{"formula": "aniline adsorbed on α-cristobalite SiO2(101) with 4.9 F per nm²", "case": "coverage 0.61 × 10¹⁴ cm⁻², molecular state", "xc": "RPA@PBEsol//r²SCAN+rVV10", "remark": "not checked against measurements", "adsorption energy, defined as E(adsorbate/surface) − E(surface) − E(free adsorbate) [eV]": -0.35}